First-principles data

Q: What does PBE0-D3(BJ)/SMD//B3LYP-D4 give for the cleavage of the Si–O bond by HF in water for the Si(OH)3-OSi(OH)F2 cluster model of SiO2 (3 further explicit waters, etchant at 1 mol/L, associative path) (remark: this method missed its lab check)?
A: The Gibbs energy change ΔG for forming the prereaction complex from the separated reactants at 25 °C is 0.9 kJ mol⁻¹, the first transition-state Gibbs energy referenced to infinitely separated reactants (silicon–fluorine bond formation and 2 hydrogen transfers, 25 °C) is 37.0 kJ mol⁻¹, the ΔGIM relative to the sum of the isolated reactants (adduct intermediate, T = 25 °C) is 22.7 kJ mol⁻¹, the free energy of the second transition state (Si–O bond breaking and hydrogen transfer) with respect to the isolated reactants at 25 °C is 36.2 kJ mol⁻¹ and the product-complex free energy at 25 °C, referenced to the free reactants is -5.1 kJ mol⁻¹.

Q: What does LC-ωPBE-D3(BJ)/SMD//B3LYP-D4 give for the cleavage of the Al–N bond by HF in water for the Al(OH)2(H2O)-NHAl(OH)2(H2O) cluster model of AlN (3 further explicit waters, etchant at 1 mol/L, a path on which the metal first binds the new group) (remark: this method missed its lab check; includes the metal's uptake of water; the metal may hold too few waters; forms with a further bridge, which can be much lower, were left out)?
A: The Gibbs energy change ΔG for forming the prereaction complex from the separated reactants at 25 °C is -7.8 kJ mol⁻¹, the Gibbs free energy of the first transition state (Al-F bond formation and H transfer) relative to the separated reactants at 25 °C is 11.6 kJ mol⁻¹, the free energy at 25 °C of the intermediate with the bond unbroken and a new non-aqua ligand on the metal centre, relative to the isolated reactants is -40.7 kJ mol⁻¹, the ΔG_TS2 relative to the free reactants (Al-N breaking, T = 25 °C) is 11.3 kJ mol⁻¹ and the product-complex free energy at 25 °C, referenced to the free reactants is -74.5 kJ mol⁻¹.

Task: estimate the ωB97M-V/SMD//B3LYP-D4 result for the aqueous cleavage of the Si-H bond of Si(OSiH3)3-H (a cluster model of silicon's native oxide) by F⁻ (3 further explicit waters, etchant at 1 mol/L, associative path) (remark: this method missed its lab check).
Answer: Gibbs energy change ΔG for forming the prereaction complex from the separated reactants at 25 °C 46.4 kJ mol⁻¹, ΔGIM relative to the sum of the isolated reactants (adduct intermediate, T = 25 °C) 27.4 kJ mol⁻¹, Gibbs energy of the second transition state relative to the separated reactants (Si-O forms, Si-H breaks and 2 H transfers, 25 °C) 78.9 kJ/mol and product-complex free energy at 25 °C, referenced to the free reactants -59.0 kJ mol⁻¹

Q: What does ωB97M-V/SMD//B3LYP-D4 give for the rupture of the Si–O bond of the HSQ model compound SiH(OSiH3)2–OSiH3 by the combined action of HF and H3O⁺ in aqueous media (3 further explicit waters, etchant at 1 mol/L, its parts already together, associative path) (remark: this method missed its lab check)?
A: The Gibbs energy change ΔG for forming the prereaction complex from the separated reactants at 25 °C is 37.2 kJ mol⁻¹, the first transition-state Gibbs energy referenced to infinitely separated reactants (silicon–fluorine bond formation and 3 hydrogen transfers, 25 °C) is 75.0 kJ mol⁻¹, the ΔG for forming the first intermediate, an adduct, from the separate reactants at 25 °C is 49.6 kJ mol⁻¹, the Gibbs energy ΔG of the 2nd intermediate (addition complex) relative to the infinitely separated reactants at 25 °C is 51.1 kJ mol⁻¹ and the product-complex free energy at 25 °C, referenced to the free reactants is 22.4 kJ mol⁻¹.

Task: estimate the ωB97M-V/SMD//B3LYP-D4 result for the oxidation reaction between H2O2(aq) and the silicon-germanium bond of Si(OSiH3)(GeH3)2-GeH3 (cluster representation of SiGe with its native oxide on top) (3 further explicit waters, etchant at 1 mol/L, multistep oxidation) (remark: this method missed its lab check).
Answer: Gibbs energy change ΔG for forming the prereaction complex from the separated reactants at 25 °C 30.5 kJ mol⁻¹, ΔGIM relative to the sum of the isolated reactants (adduct intermediate, T = 25 °C) 84.9 kJ mol⁻¹, Gibbs energy of the second transition state relative to the separated reactants (Ge-O forms, Si-Ge breaks, O-O breaks and 2 H transfers, 25 °C) 103.6 kJ/mol and product-complex free energy at 25 °C, referenced to the free reactants -424.8 kJ mol⁻¹

Q: What does ωB97M-V/SMD//B3LYP-D4 give for the aqueous cleavage of the Si-N bond of Si(NH2)2-NH in the ring Si(NH2)2NH(SiH2NH) (a cluster model of silicon nitride) by HF with H3O⁺ (3 further explicit waters, etchant at 1 mol/L, its parts already together, associative path) (remark: this method missed its lab check)?
A: The Gibbs energy change ΔG for forming the prereaction complex from the separated reactants at 25 °C is -27.5 kJ mol⁻¹, the Gibbs free energy of the first transition state (Si-F bond formation and H transfer) relative to the separated reactants at 25 °C is -14.8 kJ mol⁻¹, the ΔG for forming the first intermediate, an adduct, from the separate reactants at 25 °C is -64.9 kJ mol⁻¹, the Gibbs energy ΔG of the 2nd intermediate (addition complex) relative to the infinitely separated reactants at 25 °C is -127.3 kJ mol⁻¹, the G(TS3, Si-N breaking) − ΣG(isolated reactants) at 25 °C is -124.6 kJ mol⁻¹ and the product-complex free energy at 25 °C, referenced to the free reactants is -237.5 kJ mol⁻¹.

Task: estimate the ωB97M-V/SMD//B3LYP-D4 result for Si–O bond cleavage in Si(OSiH3)(OH)2-OH (a cluster model of SiO2) by F⁻ in aqueous solution (3 further explicit waters, etchant at 1 mol/L, associative path) (remark: this method missed its lab check).
Answer: Gibbs energy change ΔG for forming the prereaction complex from the separated reactants at 25 °C 9.5 kJ mol⁻¹, ΔG‡(TS1) vs. separated reactants (Si–F formation, 25 °C) 46.9 kJ mol⁻¹, ΔGIM relative to the sum of the isolated reactants (adduct intermediate, T = 25 °C) 23.8 kJ mol⁻¹, free energy of the second transition state (Si–O bond breaking and 2 hydrogen transfers) with respect to the isolated reactants at 25 °C 78.6 kJ mol⁻¹ and product-complex free energy at 25 °C, referenced to the free reactants 24.8 kJ mol⁻¹

Q: What does r²SCAN-D4/SMD//B3LYP-D4 give for wet-chemical Si-Ge bond oxidation in native-oxide-capped SiGe (cluster model Si(OSiH3)2(GeH3)-GeH3) by aqueous HO2⁻ (3 further explicit waters, etchant at 1 mol/L, multistep oxidation) (remark: this method missed its lab check)?
A: The Gibbs energy change ΔG for forming the prereaction complex from the separated reactants at 25 °C is 22.7 kJ mol⁻¹, the ΔGIM relative to the sum of the isolated reactants (adduct intermediate, T = 25 °C) is -8.7 kJ mol⁻¹, the ΔG‡ of TS2 measured from the separated reactants at 25 °C (Ge–O formation with Si–Ge and O–O scission) is -20.2 kJ mol⁻¹ and the product-complex free energy at 25 °C, referenced to the free reactants is -468.1 kJ mol⁻¹.

Q: What does ωB97M-V/C-PCM//B3LYP-D4 give for the cleavage of the Si–Ge bond by HF in water for the SiH2F-GeH3 cluster model of SiGe (3 further explicit waters, etchant at 1 mol/L, associative path) (remark: this method missed its lab check)?
A: The Gibbs energy change ΔG for forming the prereaction complex from the separated reactants at 25 °C is 32.2 kJ mol⁻¹, the Gibbs free energy of the first transition state (Si-F bond formation and H transfer) relative to the separated reactants at 25 °C is 41.7 kJ mol⁻¹, the ΔG for forming the first intermediate, an adduct, from the separate reactants at 25 °C is 41.7 kJ mol⁻¹, the ΔG_TS2 relative to the free reactants (Si-Ge breaking, T = 25 °C) is 83.1 kJ mol⁻¹, the G_rel of intermediate 2 after bond scission and attachment of a new group to the center (25 °C, reference: separated reactants) is 58.4 kJ mol⁻¹ and the free energy at 25 °C of the third activated complex (2 hydrogen transfers) with the separated reactants taken as zero is 66.3 kJ mol⁻¹.

Task: estimate the PBE0-D3(BJ)/SMD//B3LYP-D4 result for the aqueous cleavage of the Zr-N bond of Zr(OH)3-NH2 (a cluster model of the oxidised surface of a nitride of Zr) by OH⁻ (3 further explicit waters, etchant at 1 mol/L, hydrolysis) (remark: this method missed its lab check; includes the metal's uptake of water; the metal may hold too few waters).
Answer: Gibbs energy change ΔG for forming the prereaction complex from the separated reactants at 25 °C -104.3 kJ mol⁻¹, ΔG‡ (Zr–N cleavage, 25 °C, vs. separated reactants) -67.4 kJ mol⁻¹ and product-complex free energy at 25 °C, referenced to the free reactants -92.3 kJ mol⁻¹

Q: What does ωB97M-V/SMD//B3LYP-D4 give for the aqueous cleavage of the Si-N bond of SiH(OH)2-NHSiH3 (a cluster model of silicon nitride) by H3PO4 (3 further explicit waters, etchant at 1 mol/L, associative path) (remark: this method missed its lab check)?
A: The Gibbs energy change ΔG for forming the prereaction complex from the separated reactants at 25 °C is 30.4 kJ mol⁻¹, the Gibbs free energy of the first transition state (Si-O bond formation and H transfer) relative to the separated reactants at 25 °C is 42.7 kJ mol⁻¹, the ΔGIM relative to the sum of the isolated reactants (adduct intermediate, T = 25 °C) is 1.3 kJ mol⁻¹, the ΔG_TS2 relative to the free reactants (Si-N breaking, T = 25 °C) is 9.8 kJ mol⁻¹ and the product-complex free energy at 25 °C, referenced to the free reactants is -37.1 kJ mol⁻¹.

Q: What does PBE0-D3(BJ)/SMD//B3LYP-D4 give for aqueous-phase Si–N bond cleavage by H2O in the silicon nitride model cluster Si(NH2)3-NHSi(NH2)3 (3 further explicit waters, in pure water, associative path) (remark: this method missed its lab check)?
A: The Gibbs energy change ΔG for forming the prereaction complex from the separated reactants at 25 °C is -7.7 kJ mol⁻¹, the ΔG‡(TS1) vs. separated reactants (Si–O formation, 25 °C) is 64.1 kJ mol⁻¹, the ΔG for forming the first intermediate, an adduct, from the separate reactants at 25 °C is -14.5 kJ mol⁻¹, the TS2 free energy vs. free reactants (2 H transfers, 25 °C) is 20.4 kJ mol⁻¹, the Gibbs energy ΔG of the 2nd intermediate (addition complex) relative to the infinitely separated reactants at 25 °C is 2.5 kJ mol⁻¹ and the G(TS3, Si-N breaking) − ΣG(isolated reactants) at 25 °C is 20.4 kJ mol⁻¹.

Task: estimate the ωB97M-V/SMD//B3LYP-D4 result for the aqueous oxidation of the Ge-Si bond of GeH(SiH3)2-SiH3 (a cluster model of SiGe) by peracetic acid (3 further explicit waters, etchant at 1 mol/L, one-step oxidation) (remark: this method missed its lab check).
Answer: Gibbs energy change ΔG for forming the prereaction complex from the separated reactants at 25 °C 21.4 kJ mol⁻¹, Gibbs energy of the transition state relative to the separated reactants (Ge-O forms, Si-O forms, Ge-Si breaks, O-O breaks and H transfer, 25 °C) 112.0 kJ/mol and product-complex free energy at 25 °C, referenced to the free reactants -393.4 kJ mol⁻¹

Q: What does PBE0-D3(BJ)/SMD//B3LYP-D4 give for the aqueous-phase reaction of H2F3⁻ with Si(SiH3)2(OH)-SiH3 (Si cluster model) that breaks the Si-Si bond (3 further explicit waters, etchant at 1 mol/L, associative path) (remark: this method missed its lab check)?
A: The Gibbs energy change ΔG for forming the prereaction complex from the separated reactants at 25 °C is 14.5 kJ mol⁻¹, the first transition-state Gibbs energy referenced to infinitely separated reactants (silicon–fluorine bond formation and 2 hydrogen transfers, 25 °C) is 61.3 kJ mol⁻¹, the ΔG for forming the first intermediate, an adduct, from the separate reactants at 25 °C is 51.2 kJ mol⁻¹, the free energy of the second transition state (Si–Si bond breaking with hydrogen transfer) with respect to the isolated reactants at 25 °C is 83.3 kJ mol⁻¹, the G_rel of intermediate 2 after bond scission and attachment of a new group to the center (25 °C, reference: separated reactants) is 72.7 kJ mol⁻¹ and the product-complex free energy at 25 °C, referenced to the free reactants is -51.9 kJ mol⁻¹.

Task: estimate the ωB97M-V/C-PCM//B3LYP-D4 result for the aqueous cleavage of the Si-O bond of Si(CH3)3-OSiH3 (a cluster model of a low-k organosilicate) by NH2OH (by its O) (3 further explicit waters, etchant at 1 mol/L, associative path) (remark: this method missed its lab check).
Answer: Gibbs energy change ΔG for forming the prereaction complex from the separated reactants at 25 °C 38.6 kJ mol⁻¹, ΔG‡(TS1) vs. separated reactants (Si–O formation, 25 °C) 111.3 kJ mol⁻¹, ΔGIM relative to the sum of the isolated reactants (adduct intermediate, T = 25 °C) 101.0 kJ mol⁻¹, ΔG_TS2 relative to the free reactants (Si-O breaking, T = 25 °C) 131.9 kJ mol⁻¹ and product-complex free energy at 25 °C, referenced to the free reactants 55.1 kJ mol⁻¹

Q: What does ωB97M-V/SMD//B3LYP-D4 give for Si–O bond cleavage by aqueous HF2⁻ at SiF2-O in the SiF2O(SiH2O)2 ring (a cluster model of strained SiO2) (3 further explicit waters, etchant at 1 mol/L, associative path) (remark: this method missed its lab check)?
A: The Gibbs energy change ΔG for forming the prereaction complex from the separated reactants at 25 °C is 16.3 kJ mol⁻¹, the ΔG‡(TS1) vs. separated reactants (Si–F formation, 25 °C) is 18.1 kJ mol⁻¹, the ΔG for forming the first intermediate, an adduct, from the separate reactants at 25 °C is 4.2 kJ mol⁻¹, the Gibbs free energy of TS2 (Si–O bond formation with H transfer) relative to the separated reactants at 25 °C is 15.6 kJ mol⁻¹, the Gibbs energy ΔG of the 2nd intermediate (addition complex) relative to the infinitely separated reactants at 25 °C is -1.6 kJ mol⁻¹ and the free energy at 25 °C of the third activated complex (2 hydrogen transfers) with the separated reactants taken as zero is 11.6 kJ mol⁻¹.

Task: estimate the LC-ωPBE-D3(BJ)/SMD//B3LYP-D4 result for the aqueous cleavage of the In-O bond of [In(OH)3-OSi(OH)3]⁻ (a cluster model of a silicate of In) by F⁻ (3 further explicit waters, etchant at 1 mol/L, a path on which the metal first binds the new group) (remark: this method missed its lab check; continuum solvation is poor at so high a charge; includes the metal's uptake of water; the metal may hold too few waters; forms with a further bridge, which can be much lower, were left out).
Answer: Gibbs energy change ΔG for forming the prereaction complex from the separated reactants at 25 °C 22.3 kJ mol⁻¹, ΔG‡(TS1) vs. separated reactants (In–F formation, 25 °C) 34.8 kJ mol⁻¹, relative Gibbs energy of intermediate 1 (bond intact, new group other than H2O on the metal center, 25 °C, separated reactants = 0) 17.7 kJ mol⁻¹, TS2 free energy vs. free reactants (2 H transfers, 25 °C) 48.7 kJ mol⁻¹, Gibbs free energy change at 25 °C from the separated reactants to the second intermediate, with the bond intact and a new non-water ligand on the metal center 44.7 kJ mol⁻¹ and G(TS3, In-O breaking) − ΣG(isolated reactants) at 25 °C 48.7 kJ mol⁻¹

Task: estimate the PBE0-D3(BJ)/SMD//B3LYP-D4 result for the cleavage of the Si–O bond by NH3 in water for the Si(OSiH3)3-OH cluster model of SiO2 (3 further explicit waters, etchant at 1 mol/L, associative path) (remark: this method missed its lab check).
Answer: Gibbs energy change ΔG for forming the prereaction complex from the separated reactants at 25 °C 6.4 kJ mol⁻¹, ΔG‡(TS1) vs. separated reactants (Si–N formation, 25 °C) 58.9 kJ mol⁻¹, ΔG for forming the first intermediate, an adduct, from the separate reactants at 25 °C 47.1 kJ mol⁻¹, G(TS2) − ΣG(isolated reactants) for the Si–O bond-forming step at 25 °C 87.7 kJ mol⁻¹, Gibbs energy ΔG of the 2nd intermediate (addition complex) relative to the infinitely separated reactants at 25 °C 81.9 kJ mol⁻¹ and free energy at 25 °C of the third activated complex (3 hydrogen transfers) with the separated reactants taken as zero 100.6 kJ mol⁻¹

Task: estimate the ωB97M-V/C-PCM//B3LYP-D4 result for Si–H bond cleavage in the silicon cluster model Si(SiH3)2(OH)-H by HF2⁻ in aqueous solution (3 further explicit waters, etchant at 1 mol/L, associative path) (remark: this method missed its lab check).
Answer: Gibbs energy change ΔG for forming the prereaction complex from the separated reactants at 25 °C 19.7 kJ mol⁻¹, ΔG‡(TS1) vs. separated reactants (Si–F formation, 25 °C) 54.3 kJ mol⁻¹, ΔGIM relative to the sum of the isolated reactants (adduct intermediate, T = 25 °C) 29.2 kJ mol⁻¹, ΔG(TS2, Si–H cleavage + H transfer) vs. separated reactants at 25 °C 51.8 kJ mol⁻¹ and product-complex free energy at 25 °C, referenced to the free reactants -57.7 kJ mol⁻¹

Q: What does PBE0-D3(BJ)/SMD//B3LYP-D4 give for the aqueous cleavage of the Si-Cl bond of Si(OSiH3)(OH)2-Cl (a cluster model of SiO2 with leftover Cl) by HF (3 further explicit waters, etchant at 1 mol/L, associative path) (remark: this method missed its lab check)?
A: The Gibbs energy change ΔG for forming the prereaction complex from the separated reactants at 25 °C is 14.4 kJ mol⁻¹, the first transition-state Gibbs energy referenced to infinitely separated reactants (silicon–fluorine bond formation and 2 hydrogen transfers, 25 °C) is 45.7 kJ mol⁻¹, the ΔGIM relative to the sum of the isolated reactants (adduct intermediate, T = 25 °C) is 20.1 kJ mol⁻¹, the ΔG_TS2 relative to the free reactants (Si-Cl breaking, T = 25 °C) is 21.8 kJ mol⁻¹ and the product-complex free energy at 25 °C, referenced to the free reactants is -31.5 kJ mol⁻¹.

Q: What does PBE0-D3(BJ)/SMD//B3LYP-D4 give for the aqueous cleavage of the Si-O bond of Si(OSiH3)F2-OSiH3 (a cluster model of SiO2) by HO2⁻ (keeping its O-O bond) (3 further explicit waters, etchant at 1 mol/L, associative path) (remark: this method missed its lab check)?
A: The Gibbs energy change ΔG for forming the prereaction complex from the separated reactants at 25 °C is 29.2 kJ mol⁻¹, the ΔG for forming the first intermediate, an adduct, from the separate reactants at 25 °C is -24.3 kJ mol⁻¹, the G(TS2) − ΣG(isolated reactants) for the Si–O bond-forming step at 25 °C is 4.3 kJ mol⁻¹, the Gibbs energy ΔG of the 2nd intermediate (addition complex) relative to the infinitely separated reactants at 25 °C is 2.5 kJ mol⁻¹, the free energy at 25 °C of the third activated complex (3 hydrogen transfers) with the separated reactants taken as zero is 30.6 kJ mol⁻¹ and the G_rel of the 3rd intermediate (adduct, T = 25 °C, zero at isolated reactants) is 18.7 kJ mol⁻¹.

Q: What does PBE0-D3(BJ)/SMD//B3LYP-D4 give for the aqueous cleavage of the Ge-Si bond of GeH-Si at a corner of a ten-atom cage cut from silicon and capped with H, as on a (111) face, with Si elsewhere (a cluster model of SiGe) by OH⁻ (3 further explicit waters, etchant at 1 mol/L, direct path with no adduct) (remark: this method missed its lab check)?
A: The Gibbs energy change ΔG for forming the prereaction complex from the separated reactants at 25 °C is 29.8 kJ mol⁻¹, the ΔG(separated reactants → intermediate) at 25 °C, with the bond cleaved and a new substituent on the central atom is 113.6 kJ mol⁻¹, the ΔG(separated reactants → TS2) at 25 °C (H transfer) is 125.9 kJ mol⁻¹ and the product-complex free energy at 25 °C, referenced to the free reactants is 60.3 kJ mol⁻¹.

Q: What does r²SCAN-D4/SMD//B3LYP-D4 give for Ge–Ge bond scission in GeH(SiH3)2-GeH3 (SiGe cluster model) by aqueous F⁻ (3 further explicit waters, etchant at 1 mol/L, direct path with no adduct) (remark: this method missed its lab check)?
A: The Gibbs energy change ΔG for forming the prereaction complex from the separated reactants at 25 °C is 35.5 kJ mol⁻¹, the Gibbs energy of the first transition state relative to the separated reactants (Ge-F forms, Ge-O forms and Ge-Ge breaks, 25 °C) is 155.1 kJ/mol, the ΔG(separated reactants → intermediate) at 25 °C, with the bond cleaved and a new substituent on the central atom is 147.3 kJ mol⁻¹, the ΔG(separated reactants → TS2) at 25 °C (H transfer) is 154.2 kJ mol⁻¹ and the product-complex free energy at 25 °C, referenced to the free reactants is 79.8 kJ mol⁻¹.

Task: estimate the r²SCAN-D4/SMD//B3LYP-D4 result for the breaking of the Ga-N bond in a cluster model of GaN, GaCl2(H2O)-NH2, on reaction with OH⁻ in the aqueous phase (3 further explicit waters, etchant at 1 mol/L, hydrolysis) (remark: this method missed its lab check; includes the metal's uptake of water; the metal may hold too few waters).
Answer: Gibbs energy change ΔG for forming the prereaction complex from the separated reactants at 25 °C -29.9 kJ mol⁻¹, ΔG‡ (Ga–N cleavage, 25 °C, vs. separated reactants) -3.2 kJ mol⁻¹ and product-complex free energy at 25 °C, referenced to the free reactants -22.3 kJ mol⁻¹

Q: What does LC-ωPBE-D3(BJ)/SMD//B3LYP-D4 give for wet-chemical oxidation of the Ge–Ge bond in the germanium model Ge(GeH3)F2-GeH3 with aqueous H2O2 as the oxidant (3 further explicit waters, etchant at 1 mol/L, multistep oxidation) (remark: this method missed its lab check)?
A: The Gibbs energy change ΔG for forming the prereaction complex from the separated reactants at 25 °C is 29.0 kJ mol⁻¹, the first transition-state Gibbs energy referenced to infinitely separated reactants (germanium–oxygen bond formation and 2 hydrogen transfers, 25 °C) is 57.5 kJ mol⁻¹, the ΔGIM relative to the sum of the isolated reactants (adduct intermediate, T = 25 °C) is 54.5 kJ mol⁻¹, the free energy of the second transition state (formation of the Ge-O bond with cleavage of the Ge-Ge and O-O bonds) with respect to the isolated reactants at 25 °C is 140.5 kJ mol⁻¹ and the product-complex free energy at 25 °C, referenced to the free reactants is -347.7 kJ mol⁻¹.

Q: What does PBE0-D3(BJ)/SMD//B3LYP-D4 give for the aqueous wet-etch step in which water breaks the Si-Cl bond of the post-halogen-etch silicon model cluster Si(SiH3)3-Cl (3 further explicit waters, in pure water, associative path) (remark: this method missed its lab check)?
A: The Gibbs energy change ΔG for forming the prereaction complex from the separated reactants at 25 °C is 23.7 kJ mol⁻¹, the ΔGIM relative to the sum of the isolated reactants (adduct intermediate, T = 25 °C) is 25.1 kJ mol⁻¹, the free energy of the second transition state (Si–Cl bond breaking and hydrogen transfer) with respect to the isolated reactants at 25 °C is 27.9 kJ mol⁻¹ and the product-complex free energy at 25 °C, referenced to the free reactants is 4.4 kJ mol⁻¹.

Q: What does ωB97M-V/SMD//B3LYP-D4 give for the cleavage of the Si–Br bond in SiH2(SiH3)–Br (a cluster model of halogen-etched silicon) by HF in aqueous solution (3 further explicit waters, etchant at 1 mol/L, associative path) (remark: this method missed its lab check)?
A: The Gibbs energy change ΔG for forming the prereaction complex from the separated reactants at 25 °C is 29.3 kJ mol⁻¹, the ΔGIM relative to the sum of the isolated reactants (adduct intermediate, T = 25 °C) is -1.7 kJ mol⁻¹ and the product-complex free energy at 25 °C, referenced to the free reactants is -19.7 kJ mol⁻¹.

Q: What does ωB97M-V/C-PCM//B3LYP-D4 give for the oxidative attack of aqueous HO2⁻ on the Ge–Si bond of the GeF3–SiH3 cluster model of SiGe (3 further explicit waters, etchant at 1 mol/L, multistep oxidation) (remark: this method missed its lab check)?
A: The Gibbs energy change ΔG for forming the prereaction complex from the separated reactants at 25 °C is 33.3 kJ mol⁻¹, the Gibbs energy of the reaction intermediate referenced to the infinitely separated reactants (after bond scission, with no group in its place, 25 °C) is -155.0 kJ mol⁻¹, the Gibbs energy of the second transition state relative to the separated reactants (Ge-O forms and O-O breaks, 25 °C) is -81.9 kJ/mol and the product-complex free energy at 25 °C, referenced to the free reactants is -532.3 kJ mol⁻¹.

Q: What does r²SCAN-D4/SMD//B3LYP-D4 give for HF-induced splitting of Ge(OH)2F-OGe(OH)3 (GeO2 model cluster) at its Ge–O bond with H3O⁺ as co-reactant under aqueous conditions (3 further explicit waters, etchant at 1 mol/L, its parts already together, associative path) (remark: this method missed its lab check)?
A: The Gibbs energy change ΔG for forming the prereaction complex from the separated reactants at 25 °C is 6.9 kJ mol⁻¹, the ΔG‡(TS1) vs. separated reactants (Ge–F formation, 25 °C) is 20.9 kJ mol⁻¹, the ΔG for forming the first intermediate, an adduct, from the separate reactants at 25 °C is -1.6 kJ mol⁻¹, the ΔG(separated reactants → TS2) at 25 °C (H transfer) is -2.7 kJ mol⁻¹, the Gibbs energy ΔG of the 2nd intermediate (addition complex) relative to the infinitely separated reactants at 25 °C is -0.4 kJ mol⁻¹ and the product-complex free energy at 25 °C, referenced to the free reactants is -8.3 kJ mol⁻¹.

Q: What does LC-ωPBE-D3(BJ)/SMD//B3LYP-D4 give for Ge(OH)3–SiH3 + H2O (aqueous Ge–Si cleavage, SiGe cluster model) (3 further explicit waters, in pure water, associative path) (remark: this method missed its lab check)?
A: The Gibbs energy change ΔG for forming the prereaction complex from the separated reactants at 25 °C is 13.3 kJ mol⁻¹, the ΔG for forming the first intermediate, an adduct, from the separate reactants at 25 °C is 88.2 kJ mol⁻¹, the ΔG_TS2 relative to the free reactants (Ge-Si breaking, T = 25 °C) is 181.9 kJ mol⁻¹, the G_rel of intermediate 2 after bond scission and attachment of a new group to the center (25 °C, reference: separated reactants) is 175.2 kJ mol⁻¹ and the product-complex free energy at 25 °C, referenced to the free reactants is -0.8 kJ mol⁻¹.

Q: What does ωB97M-V/C-PCM//B3LYP-D4 give for the aqueous cleavage of the Si-O bond of Si(OH)3-OSiH3 (a cluster model of SiO2) by water (helped by H2PO4⁻) (3 further explicit waters, etchant at 1 mol/L, associative path) (remark: this method missed its lab check)?
A: The Gibbs energy change ΔG for forming the prereaction complex from the separated reactants at 25 °C is 9.3 kJ mol⁻¹, the ΔG‡(TS1) vs. separated reactants (Si–O formation, 25 °C) is 49.3 kJ mol⁻¹, the ΔG for forming the first intermediate, an adduct, from the separate reactants at 25 °C is 42.0 kJ mol⁻¹, the ΔG(separated reactants → TS2) at 25 °C (H transfer) is 50.5 kJ mol⁻¹, the Gibbs energy ΔG of the 2nd intermediate (addition complex) relative to the infinitely separated reactants at 25 °C is 42.1 kJ mol⁻¹ and the Gibbs energy of the third activated complex (breaking of the Si-O bond and transfer of H) minus that of the separated reactants at 25 °C is 52.7 kJ mol⁻¹.

Q: What does ωB97M-V/SMD//B3LYP-D4 give for the cleavage of the Ge–O bond by H3PO4 in water for the GeCl3-OGeH3 cluster model of GeO2 (3 further explicit waters, etchant at 1 mol/L, associative path) (remark: this method missed its lab check)?
A: The Gibbs energy change ΔG for forming the prereaction complex from the separated reactants at 25 °C is 34.3 kJ mol⁻¹, the ΔG‡(TS1) vs. separated reactants (Ge–O formation, 25 °C) is 41.2 kJ mol⁻¹, the ΔG for forming the first intermediate, an adduct, from the separate reactants at 25 °C is 25.4 kJ mol⁻¹, the TS2 free energy vs. free reactants (2 H transfers, 25 °C) is 43.9 kJ mol⁻¹, the Gibbs energy ΔG of the 2nd intermediate (addition complex) relative to the infinitely separated reactants at 25 °C is 42.1 kJ mol⁻¹ and the G(TS3, Ge-O breaking) − ΣG(isolated reactants) at 25 °C is 57.8 kJ mol⁻¹.